amorphous In-Ga oxide (In:Ga = 2:1), In atom (neighbours O at 2.09, 2.14, 2.17, 2.20 and 2.36 Å; H at 1.95 Å; nearest metal Ga at 3.06 Å; 1.95 Å from the defect) at an O vacancy holding one H (charge +1; as H on metal; the missing O was bonded to 4 In; nearest metals In at 2.2 Å, In at 2.2 Å, In at 2.5 Å, In at 2.6 Å and Ga at 3.6 Å)
functional: HSE06 on r2SCAN geometries
remark: such values missed their lab check, which had only other elements; a learned potential made the glass
¹¹⁵In C_Q: 92 MHz
ηQ: 0.50

amorphous oxide with a metal composition of In:Ga:Zn = 5:1:3, In atom (bonded to 5 O at 2.11 to 2.23 Å), non-defective cell, melt-quench realization 6
functional: LAK on r2SCAN geometries
remark: such values missed their lab check, which had only other elements; a learned potential made the glass; the sign means little, as η is near 1
¹¹⁵In C_Q: 167 MHz